{"formula": "amorphous Hf2Si2O5N2", "case": "one Ar atom, at one cell's bottleneck, in a ring of 3 Hf, 1 Si, 3 N and 1 O atoms, centred 2.22 Å from the nearest atom of the undisturbed glass, closest contact Ar to N 2.50 Å", "xc": "transition-state theory on r²SCAN+rVV10", "remark": "not checked against measurements; a learned potential made the glass; uncertain by an order of magnitude or more; a real film may be far more permeable", "base-10 logarithm of the gas permeability of that cell in mol/(m·s·Pa) at 25 °C in the dilute limit": -72.0, "base-10 logarithm of the gas permeability of that cell in mol/(m·s·Pa) at 200 °C in the dilute limit": -50.8, "base-10 logarithm of the gas permeability of that cell in mol/(m·s·Pa) at 400 °C in the dilute limit": -40.0, "base-10 logarithm of the gas permeability of that cell in mol/(m·s·Pa) at 900 °C in the dilute limit": -29.0}
{"formula": "amorphous Zr2Al2O7", "case": "one H2 molecule, at one cell's bottleneck, in a ring of 3 Al, 1 Zr and 4 O atoms, centred 1.64 Å from the nearest atom of the undisturbed glass, closest contact H to O 1.76 Å", "xc": "transition-state theory on r²SCAN+rVV10", "remark": "not checked against measurements; a learned potential made the glass; for the intact gas, which may also react with the glass; a lower path may be missing; uncertain by an order of magnitude or more; a real film may be far more permeable", "base-10 logarithm of the gas permeability of that cell in mol/(m·s·Pa) at 25 °C in the dilute limit": -54.4, "base-10 logarithm of the gas permeability of that cell in mol/(m·s·Pa) at 200 °C in the dilute limit": -39.4, "base-10 logarithm of the gas permeability of that cell in mol/(m·s·Pa) at 400 °C in the dilute limit": -31.8}
{"formula": "As2Se3 glass", "case": "one CO molecule", "xc": "transition-state theory on PBE0-D3(BJ) on r²SCAN+rVV10 geometries", "remark": "not checked against measurements; a learned potential made the glass; uncertain by an order of magnitude or more; a real film may be far more permeable; in some cells a lower path may be missing, or one of the path's saddles is unconfirmed, so the barrier may be too low", "log₁₀[P/(mol m⁻¹ s⁻¹ Pa⁻¹)] for the dilute gas at 25 °C, 5-cell median": -28.2, "log₁₀[P/(mol m⁻¹ s⁻¹ Pa⁻¹)] for the dilute gas at 200 °C, 5-cell median": -23.3, "log₁₀[P/(mol m⁻¹ s⁻¹ Pa⁻¹)] for the dilute gas at 400 °C, 5-cell median": -20.7}